Task: estimate the DFT (r2SCAN) result for Zr2VSi in P21/m.
Answer: calculated band gap 0.00 eV

Task: estimate the DFT (r2SCAN) result for Hf₂NTi(010) in Immm.
Answer: work function 3.41 eV

Task: estimate the the RPA on formation and cohesion (on r²SCAN's orbitals) result for luzonite-type Ga₃InP₄.
Answer: cohesive energy by the RPA 3.45 eV per atom

Task: estimate the DFT (r2SCAN) result for B₄F₁₆KRb₃ in P2₁/m.
Answer: volume 14.7 Å³ per atom

Task: estimate the DFT (r2SCAN) result for CaI₂ in P4₂/mnm.
Answer: magnetic moment 0.00 μB per atom

Task: estimate the DFT (r2SCAN) result for Ni₄ScSi₂(310) in P4₂/mnm (no spin).
Answer: work function 4.38 eV

Task: estimate the r²SCAN+rVV10 result for Au₂CmBr₅ in Fddd.
Answer: formation energy -1.05 eV per atom

Q: What does isotropic Eliashberg theory in r²SCAN give for Mo₄Nb₂W₃ in P-3m1?
A: The superconducting temperature by isotropic Eliashberg theory in r2SCAN is 0.0 K.